Computed values

r2SCAN+rVV10 gives Mg₂CdHg₂Te₅ (C222₁) a heat of formation of -0.57 eV atom⁻¹.

PET-MAD-S 1.6+D3(BJ) (machine-learned potential) predicts that KInI₃ (R3) (remark: without LO-TO splitting) has a top zone-centre optical mode of 123 cm^-1.

r²SCAN gives Zr4Rh4Sb3As (P-43m) (remark: doubtful) an effective mass of electrons of 2.00 m₀.

DFT-LDA gives VCrPt₆ (P4/mmm) (remark: doubtful) a magnetocrystalline anisotropy energy E_MCA (positive favors an easy axis) of -0.015 meV/atom.